| Formula | Symmetry | Method | Remark | Result |
|---|---|---|---|---|
| monoclinic RuMgO$_{4}$ | P2/c | MACE-MPA-0 (machine-learned potential) | - | shear modulus (Hill average) 48.71 GPa; Young's modulus (Hill average) 127.9 GPa; Poisson's ratio (Hill average) 0.313; longitudinal speed of sound in a polycrystal 6.173 km/s; transverse speed of sound in a polycrystal 3.221 km/s; elastic Debye temperature 480.1 K |
| tetragonal Fe$_{4}$Mn$_{3}$ | I4/mmm | MEAM (force field) | - | shear modulus (Hill average) 68.83 GPa; Young's modulus (Hill average) 179.2 GPa; elastic constant C11 202.9 GPa; elastic constant C12 127.3 GPa; elastic constant C13 120.6 GPa; elastic constant C33 214.1 GPa |
| half-Heusler CoTiAs | F$\bar{4}$3m | SevenNet-l3i5+D3(BJ) (machine-learned potential) | - | shear modulus (Hill average) 51.27 GPa; Young's modulus (Hill average) 136.7 GPa; elastic constant C11 195.9 GPa; elastic constant C12 107.2 GPa; elastic constant C44 56.47 GPa; Poisson's ratio (Hill average) 0.333 |
| hexagonal Ni$_{3}$GeSi | P$\bar{6}$m2 | SevenNet-0 (machine-learned potential) | - | shear modulus (Hill average) 37.20 GPa; Young's modulus (Hill average) 104.1 GPa; elastic constant C11 239.1 GPa; elastic constant C12 180.1 GPa; elastic constant C13 112.4 GPa; elastic constant C33 260.0 GPa |
| Ba5Ga | P4/mmm | PET-MAD-S 1.6 (machine-learned potential) | - | shear modulus (Hill average) 7.60 GPa; Young's modulus (Hill average) 18.48 GPa; elastic constant C11 28.98 GPa; elastic constant C12 -0.67 GPa; elastic constant C13 6.57 GPa; elastic constant C33 15.60 GPa |
| TiRh6Al5 | Cmmm | PET-MAD-S 1.6 (machine-learned potential) | - | shear modulus (Hill average) 88.74 GPa; Young's modulus (Hill average) 228.8 GPa; Poisson's ratio (Hill average) 0.289; longitudinal speed of sound in a polycrystal 6.044 km/s; transverse speed of sound in a polycrystal 3.292 km/s; elastic Debye temperature 458.9 K |
| rhombohedral Ni$_{6}$Fe | R$\bar{3}$ | MACE-MPA-0 (machine-learned potential) | - | shear modulus (Hill average) 93.17 GPa; Young's modulus (Hill average) 242.4 GPa; elastic constant C11 358.2 GPa; elastic constant C12 140.9 GPa; elastic constant C13 113.3 GPa; elastic constant C33 377.1 GPa |
| Mg3ZnSe4 | I-42m | DFT (PBEsol) | - | shear modulus (Hill average) 17.26 GPa; Young's modulus (Hill average) 46.60 GPa; elastic constant C11 65.25 GPa; elastic constant C12 44.91 GPa; elastic constant C13 45.10 GPa; elastic constant C33 64.85 GPa |
| tetragonal ordered TiTa$_{0.5}$Nb$_{0.5}$Al$_{6}$ | P4/mmm | PET-OMat-S (machine-learned potential) | - | shear modulus (Hill average) 86.19 GPa; Young's modulus (Hill average) 206.1 GPa; elastic constant C11 199.5 GPa; elastic constant C12 88.30 GPa; elastic constant C13 51.68 GPa; elastic constant C33 234.5 GPa |
| tetragonal NiLaCa$_{2}$ | P4mm | MACE-MPA-0 (machine-learned potential) | - | shear modulus (Hill average) 12.37 GPa; Young's modulus (Hill average) 31.89 GPa; elastic constant C11 57.97 GPa; elastic constant C12 5.51 GPa; elastic constant C13 12.68 GPa; elastic constant C33 49.36 GPa |
| orthorhombic IrTiHf$_{2}$O$_{8}$ | Cmm2 | SevenNet-0 (machine-learned potential) | - | shear modulus (Hill average) 75.23 GPa; Young's modulus (Hill average) 201.8 GPa; Poisson's ratio (Hill average) 0.341; longitudinal speed of sound in a polycrystal 6.077 km/s; transverse speed of sound in a polycrystal 2.986 km/s; elastic Debye temperature 437.4 K |
| orthorhombic FeTiTa | Imma | PET-OMat-S (machine-learned potential) | - | shear modulus (Hill average) 76.17 GPa; Young's modulus (Hill average) 199.3 GPa; Poisson's ratio (Hill average) 0.308; longitudinal speed of sound in a polycrystal 5.101 km/s; transverse speed of sound in a polycrystal 2.684 km/s; elastic Debye temperature 363.1 K |
| rhombohedral ordered Si$_{3.5}$Ge$_{1.5}$C$_{2}$ | R3 | PET-OMat-S (machine-learned potential) | - | shear modulus (Hill average) 95.97 GPa; Young's modulus (Hill average) 229.5 GPa; elastic constant C11 265.9 GPa; elastic constant C12 58.97 GPa; elastic constant C13 46.68 GPa; elastic constant C33 295.6 GPa |
| tetragonal ordered Na$_{0.5}$Li$_{0.5}$AlSe$_{2}$ | I$\bar{4}$ | PET-OMAD-S+D3(BJ) (machine-learned potential) | doubtful: it relaxed to a cell whose proportions differ from the given one's by over 8% | shear modulus (Hill average) 7.29 GPa; Young's modulus (Hill average) 20.26 GPa; highest zone-centre vibration of the computed cell 388.1 cm⁻¹; energy of mixing from LiAlSe2 and NaAlSe2 in the I-42d structure 20.90 meV/atom; Poisson's ratio (Hill average) 0.390; longitudinal speed of sound in a polycrystal 3.358 km/s |
| triclinic Nb$_{3}$Ta$_{10}$ | P$\bar{1}$ | PET-OMat-S (machine-learned potential) | - | shear modulus (Hill average) 28.95 GPa; Young's modulus (Hill average) 82.50 GPa; Poisson's ratio (Hill average) 0.425; longitudinal speed of sound in a polycrystal 3.893 km/s; transverse speed of sound in a polycrystal 1.408 km/s; elastic Debye temperature 180.8 K |
| hexagonal Pb$_{3}$PdNi$_{2}$Lu$_{3}$ | P$\bar{6}$2m | SevenNet-l3i5 (machine-learned potential) | - | shear modulus (Hill average) 20.85 GPa; Young's modulus (Hill average) 57.73 GPa; elastic constant C11 110.6 GPa; elastic constant C12 74.16 GPa; elastic constant C13 72.71 GPa; elastic constant C33 91.61 GPa |
| orthorhombic GaZr$_{3}$C | Cmcm | SevenNet-l3i5 (machine-learned potential) | - | shear modulus (Hill average) 46.02 GPa; Young's modulus (Hill average) 122.2 GPa; highest zone-centre vibration of the computed cell 513.9 cm⁻¹; Poisson's ratio (Hill average) 0.328; longitudinal speed of sound in a polycrystal 5.244 km/s; transverse speed of sound in a polycrystal 2.652 km/s |
| orthorhombic NiCoB | Fdd2 | PET-OMat-S (machine-learned potential) | - | shear modulus (Hill average) 76.59 GPa; Young's modulus (Hill average) 206.3 GPa; Poisson's ratio (Hill average) 0.347; longitudinal speed of sound in a polycrystal 6.571 km/s; transverse speed of sound in a polycrystal 3.182 km/s; elastic Debye temperature 504.5 K |
| tetragonal Sn$_{3}$AlCa$_{4}$ | I4/mcm | PET-OMat-S (machine-learned potential) | - | shear modulus (Hill average) 24.43 GPa; Young's modulus (Hill average) 60.44 GPa; elastic constant C11 63.74 GPa; elastic constant C12 30.14 GPa; elastic constant C13 17.88 GPa; elastic constant C33 85.65 GPa |
| trigonal InTiHfN | P$\bar{3}$m1 | PET-MAD-S 1.6 (machine-learned potential) | - | shear modulus (Hill average) 86.83 GPa; Young's modulus (Hill average) 211.4 GPa; elastic constant C11 248.4 GPa; elastic constant C12 65.02 GPa; elastic constant C13 68.71 GPa; elastic constant C33 220.6 GPa |
| Mg2Ge3O8 | C2/m | MACE-MPA-0+D3(BJ) (machine-learned potential) | - | shear modulus (Hill average) 53.15 GPa; Young's modulus (Hill average) 141.8 GPa; Poisson's ratio (Hill average) 0.334; longitudinal speed of sound in a polycrystal 6.663 km/s; transverse speed of sound in a polycrystal 3.328 km/s; elastic Debye temperature 507.6 K |
| InAl3AsP3 | Pmm2 | DFT (PBEsol) | - | shear modulus (Hill average) 40.45 GPa; Young's modulus (Hill average) 103.5 GPa; energy of mixing from InAl3As4 and InAl3P4 in the Pmm2 structure 4.698 meV/atom; Poisson's ratio (Hill average) 0.279; Vickers hardness (empirical estimate) 6.107 GPa; longitudinal speed of sound in a polycrystal 6.227 km/s |
| trigonal Sn$_{3}$ZrS$_{8}$ | P3m1 | rVV10 | - | shear modulus (Hill average) 20.56 GPa; Young's modulus (Hill average) 51.97 GPa; elastic constant C11 118.6 GPa; elastic constant C12 31.29 GPa |
| SnGeSe4 | P-42c | PET-OMAD-S (machine-learned potential) | - | shear modulus (Hill average) 10.35 GPa; Young's modulus (Hill average) 26.91 GPa; elastic constant C11 34.62 GPa; elastic constant C12 7.82 GPa; elastic constant C13 23.13 GPa; elastic constant C33 37.51 GPa |